single-layer SnS-type Si2STe with upper Si/S and lower Si/Te atoms (lowest-energy structure from a 3×1 supercell search, polar-phase lattice, space group P1) was studied in r2SCAN+rVV10 (remark: not checked against measurements; only roughly relaxed, and may have returned to the polar or another known form), where its size of the electrostatic potential jump across it equals 0.43 V and its separation of the two outermost atomic planes equals 4.01 Å.